First-principles data

Compound	Symmetry	System	Functional	Remark	Result
Cs2RbSbF6	No. 146	-	PBEsol	doubtful: two programs disagree under PBEsol	hole mass (harmonic mean over directions) 4.675 m_e
SrAuLiSi2	No. 119	-	PET-OMAD-S (machine-learned potential)	-	elastic constant C44 60.97 GPa; Poisson's ratio (Hill average) 0.219; longitudinal speed of sound in a polycrystal 4.644 km/s; transverse speed of sound in a polycrystal 2.785 km/s; elastic Debye temperature 344.6 K
YInSSe	No. 160	-	PBEsol	-	volume 26.1 Å³/atom
germanium disulfide (GeS2)	No. 122	-	r²SCAN	without LO-TO splitting	top optical phonon 404 cm-1
HfPt6Ga	No. 123	-	r²SCAN	-	density of states within about 0.2 eV of the Fermi level 0.507 states/eV per atom
ScCuSe2	No. 62	-	r²SCAN	-	hole mass (harmonic mean over directions) 0.368 m_e
Re2MoS3Se2Te	Cm	-	rVV10	doubtful: the cell and its end members may not have kept one structure	energy of mixing from Mo3S3Se2Te and Re3S3Se2Te in the Cm structure -5.754 meV/atom
Mg4ZnGa	No. 97	-	r²SCAN	without LO-TO splitting	top optical phonon 253 cm-1
Ruddlesden–Popper Sr3Ti2O7	-	-	HSE06	-	calculated smallest direct gap 3.720 eV
Rb3AgI4	Cmmm	-	r²SCAN	without LO-TO splitting	top optical phonon 122 cm-1
rhombohedral perovskite BiAlO3	-	+0.8% (11-20) biaxial strain	r²SCAN	-	strain normal to the (11-20) plane -0.353 %
NbRh5	No. 65	-	HSE06	-	density of states within about 0.2 eV of the Fermi level 0.496 states/eV per atom; shear modulus (Hill average) 158.9 GPa; Young's modulus (Hill average) 400.9 GPa; Poisson's ratio (Hill average) 0.262; longitudinal speed of sound in a polycrystal 6.409 km/s; transverse speed of sound in a polycrystal 3.642 km/s